## tetragonal TiTaCo2 in P4/mmm, neutral antisite Ti on the Ta sublattice (TiTa), 32-site supercell, all Δμ = 0 relative to the elemental phases
MACE-MPA-0 (machine-learned potential) results
formation energy E_f: -0.30 eV

## Heusler ScPd2Pb, neutral Sc vacancy (VSc), 32-site supercell, all Δμ = 0 relative to the elemental phases
PET-MAD-S 1.6 (machine-learned potential) results
formation energy E_f: 2.76 eV

## tetragonal Y2ZrN3 in I4/mmm, neutral O interstitial defect (O_i), 30-site supercell, all Δμ = 0 relative to the elemental phases
r2SCAN results
formation energy E_f: -1.62 eV

## orthorhombic Ag6Cu5Al in Amm2, neutral O interstitial defect (O_i), 36-site supercell, all Δμ = 0 relative to the elemental phases
r2SCAN results
remark: doubtful
formation energy E_f: -2.56 eV